crystal  space group  system  experimental value  theory  remark  result
monoclinic Cd₂SeSn₂Te₃  C2/m  in the unit cell of Sn₂Ge₂SeTe₃  -  GGA-PBEsol  -  avg. NN distance rNN 2.960 angstrom; mean bond length between the Cd site and its 6 nearest neighbours 3.004 angstrom
monoclinic GeSe₄Sn₂Zn  Pm  -  -  r2SCAN+rVV10  -  density ρ 5.461 g cm⁻³; avg. NN distance rNN 2.553 angstrom; lattice constant a 4.798 angstrom; lattice parameter b 3.967 angstrom; lattice constant c 11.06 angstrom; β (conventional cell) 93.38 deg
monoclinic Ti₂ZnBr₄ (titanium zinc bromide)  C2/m  -  -  HSE12s  -  calculated band-gap energy 0.30 eV
hexagonal Lu-Co-Pb compound LuCoPb  P6₃/mmc  -  -  PET-OMat-S (machine-learned potential)  -  arithmetic mean of the Voigt and Reuss shear moduli 15.89 GPa; Young's modulus E in the Hill approximation 44.87 GPa; VRH Poisson's ratio 0.412
PbTi2SnO6  Amm2  -0.5% uniaxial strain along [100]  -  HSE  doubtful  hole effective mass mh* harmonically averaged over directions 0.634 m_e
cubic BaO₃Ti  -  -  BaO3Ti (P4mm): electron mass 6.5 m_e  optB88-vdW  -  CBM effective mass 0.58 m_e
monoclinic Fe-Co-Ru-Ni compound FeCo₃Ru₄Ni₆  Pm  -  -  HSE  doubtful: the cell isn't fully relaxed  calculated band-gap energy 0.00 eV
WCr2PtC  P4/mmm  -0.5% biaxial strain in the (001) plane  -  HISS  -  mean density of states in a window of roughly ±0.4 eV centred on EF 0.319 states/eV per atom; largest local spin magnetic moment μ_spin 2.481 Bohr magnetons; E(ε) − E(0) 1.004 meV atom⁻¹; average in-plane stress (tensile positive) -2.577 GPa
rhombohedral Cr-Ru-Ir-Ga compound CrRuIrGa  R3m  under uniaxial strain of +2% in the [11̄00] direction, other dimensions fixed  -  GGA-PBEsol  -  magnetization M 0.00 μB/atom
C4H10F4GeS2  P21/c  at 4.5 GPa  -  MS0  -  calculated band-gap energy 5.23 eV
Pb2RuTaO6  P4/mmm  +1% biaxial strain in the (110) plane  -  PET-OMat-S (machine-learned potential)  -  atomic volume 13.4 Å³/atom
trigonal C₄SiTa₂Ti  P3m1  ordered P3m1 structure with 10% unlike-atom pairs  -  r²SCAN  -  ΔHf -0.17 eV/atom
GeSi3C3  R3m  at 10 GPa  -  GGA-PBEsol  -  calculated band-gap energy 0.00 eV
orthorhombic H₁₁Na₂O₈P  Pmn2₁  -  -  r2SCAN+D3(BJ)  -  lowest zone-centre optic mode frequency (negative when imaginary) 54.86 1/cm
trigonal Na₂IrF₆ (sodium iridium fluoride)  P3̄1m  pressurized to 5 GPa  -  HISS  -  calculated band-gap energy 3.23 eV
tetragonal Ti-Ta-Mn compound Ti₂TaMn  I4/mmm  -  -  PET-OMat-S (machine-learned potential)  without LO-TO splitting  highest phonon wavenumber at q = 0 (without LO–TO splitting) 267 1/cm
triclinic C₃₀H₁₆N₉  P1̄  pressurized to 1 GPa  -  r2SCAN+D3(BJ)  -  largest local spin magnetic moment μ_spin 0.093 Bohr magnetons
monoclinic Mn-Fe-Co compound Mn₂Fe₃Co₂  Cm  -  -  GGA-PBEsol  -  ΔHf 0.10 eV/atom
orthorhombic ordered Al₂Te₀.₇₅Se₀.₂₅  Amm2  -  -  r²SCAN  doubtful: it relaxed to a cell whose proportions differ from the given one's by over 8%  lowest zone-centre optic mode frequency (negative when imaginary) -156.1 1/cm
triclinic C₁₆H₄₈Ge₄Tl₂P₂  P1̄  -  -  HSE06+D3  -  calculated minimum vertical band gap 4.317 eV
tetragonal SrPbMo₂O₈ (strontium lead molybdenum oxide)  I4̄  in the unit cell of CaPbMo₂O₈  -  revTPSS  -  calculated band-gap energy 3.01 eV
hexagonal Fe-Al compound FeAl₅  P6̄2m  opposite spins on successive (101̄0) layers  -  GGA-PBEsol  -  atomic volume 14.2 Å³/atom
monoclinic AsB₄GaSb₄  Cm  -2.4% (001) biaxial strain  -  r²SCAN  -  lattice constant a 12.17 angstrom; lattice parameter b 3.669 angstrom; lattice constant c 9.302 angstrom; density ρ 6.113 g cm⁻³; avg. NN distance rNN 2.221 angstrom; distance from arsenic to the closest atom in its first coordination shell 2.082 angstrom
monoclinic Al₇As₃P₂Sb₂  Cm  in the unit cell of Ga₇P₂As₃Sb₂  -  GGA-PBEsol  -  hole effective mass mh* harmonically averaged over directions 0.302 m_e